r2SCAN+rVV10 run on cesium manganese tin telluride (Cs2MnSnTe4) in #70, (011) face, Cs-terminated, with Te beneath, from the bulk band edges finished: electron affinity = 2.89 eV
HSE06 run on Mn(H2PO4)2·2H2O in P21/c, (011) surface, ending in half a plane of H4O2 over O, PO, H, HO, O, half a plane of H4O2 and H, from the bulk band edges finished: electron affinity = 0.41 eV
HSE06 run on Ba2ScO3F(100) in #107, Ba2ScO3F-terminated, with Ba2ScO3F beneath, from the bulk band edges finished: electron affinity = -0.32 eV
HSE06 run on LaPdSbO6(10-10) in #163, terminated by half a layer of La2O4, with PdSb beneath, from the bulk band edges finished: electron affinity = 3.44 eV
HSE06 run on SnGe2Si(101) in #122, terminated by half a layer of Ge, with Sn beneath, from the bulk band edges finished: electron affinity = 3.56 eV
r²SCAN run on barium strontium oxide (Ba2SrO3) in #71, (101) face, BaO-terminated, with SrO beneath, from the bulk band edges finished: electron affinity = 0.59 eV
HSE06 run on CaZn7O8 in P3m1, (11-20) surface, ending in half a plane of Zn4O2 over O, from the bulk band edges finished: electron affinity = 3.60 eV
r2SCAN+rVV10 run on β-ZrNBr(0001), Br-terminated, with Zr beneath, from the bulk band edges finished: electron affinity = 4.66 eV
HSE06 run on Zn3Sb4O6F6(110) in #217, terminated by F (out of O2F2), with Zn2F2 beneath, from the bulk band edges finished: electron affinity = 3.82 eV
r²SCAN run on GaGeO3(10-11) in #162, O-terminated, with Ga beneath, from the bulk band edges finished: electron affinity = 3.82 eV
HSE06 run on Zn2TeSe in P3m1, (10-10) surface, ending in ZnTe over ZnSe, from the bulk band edges finished: electron affinity = 4.11 eV
r2SCAN+U+rVV10 run on cesium tungsten chloride (CsWCl6) in #15, (111) face, Cl-terminated, with Cl, Cl, Cl and Cs beneath, from the bulk band edges finished: electron affinity = 5.36 eV
r2SCAN+U run on rubidium sodium cobalt fluoride (Rb2NaCoF6) in #71, (110) face, NaCoF4-terminated, with F beneath, from the bulk band edges finished: electron affinity = 5.18 eV
r2SCAN+U run on strontium iron tantalum oxide (Sr2FeTaO6) in #14, (001) face, terminated by 2 O, with FeTa beneath, from the bulk band edges finished: electron affinity = 3.71 eV
HSE06 run on SrB2S4(01-12) in #148, S-terminated, with SrB beneath, from the bulk band edges finished: electron affinity = 3.25 eV
HSE06 run on barium neodymium bismuth oxide (Ba2NdBiO6) in #12, (100) face, terminated by 2 O, with NdBi beneath, from the bulk band edges (remark: 4f levels left out) finished: electron affinity = 2.52 eV